PET-OMat-S (machine-learned potential) predicts that MnFe2Si (Fm-3m) has a heat of formation of -0.36 eV atom⁻¹.
PET-OMat-S (machine-learned potential) predicts that ZrWTe8 (P422) has an atomic volume of 30.4 Å³/atom.
DFT (PBEsol) gives FeVO3 (R3c) an atomic volume of 9.6 Å³/atom.
r2SCAN meta-GGA predicts that a 2D form of NbS$_{8}$Ta$_{3}$ (biaxially strained in plane by +1%) has a workfunction of 6.12 eV.
Measurements on unstrained GaN (hexagonal, P63mc) find a bulk modulus of 188 GPa. DFT (PBE) predicts that gallium mononitride (GaN) (at the lattice parameters of AlN) has a K$_{0}$ of 258 GPa.
DFT (PBEsol) predicts that PbZrO3 (Pm-3m) (on the lattice of PbTiO3) has a calculated direct band gap of 2.309 eV.
DFT (PBEsol) gives Pt2GeSi (P21/m) (-0.5% biaxial strain in the (001) plane) a unit cell dimension a of 5.624 Å, a cell parameter along the b axis of 3.618 Å, a unit-cell parameter c of 6.067 Å, a crystal density of 13.21 g/cm^3, a ⟨d$_{NN}$⟩ of 2.437 Å and a minimum first-shell coordination distance d$_{min}$ of Pt of 2.402 Å.
r2SCAN meta-GGA predicts that O$_{5}$TaV (P2/m) (at the lattice parameters of TaNbO$_{5}$) has a ⟨d$_{NN}$⟩ of 1.855 Å and a ⟨d$_{NN}$⟩ (V site, 6-fold coordination) of 1.957 Å.
DFT (PBEsol) predicts that NaAlTe2 (I4/mcm) (-1.5% biaxial strain in the (001) plane, other dimensions held) (remark: doubtful) has a reciprocal of the direction-averaged inverse hole effective mass of 0.456 m_e.
WC gives cesium hexaiodostannate(IV) (Cs$_{2}$SnI$_{6}$) (Fm$\bar{3}$m) (+1% strain applied along the [111] axis) an energy relative to the unstrained structure of 0.367 meV per atom and a uniaxial stress (+ tensile, − compressive) of 0.281 GPa.
DFT (PBE) gives ω-titanium (remark: without LO-TO splitting) a maximum zone-center phonon frequency (no LO-TO splitting) of 216 1/cm.
Experiment gives Pt3V (phase not stated) an ordered moment of 1 μB (for V, 1.7 K, atomically ordered). r2SCAN meta-GGA gives Pt$_{3}$V (Pm$\bar{3}$m) an electronic density of states near the Fermi level (within about 0.2 eV) of 0.921 states/eV per atom, a ⟨v$_{F}$⟩ of 3.136 10⁵ m/s, a DOS spin polarization near E$_{F}$ of 59.33 % and a highest spin magnetic moment among all atomic sites of 1.701 μ_B.